Computed values

fluorite titanium(IV) oxide (Fm-3m); PBEsol (remark: doubtful: it includes the strain energy of another functional's geometry); relative energy (anatase structure taken as zero) 256.2 meV atom⁻¹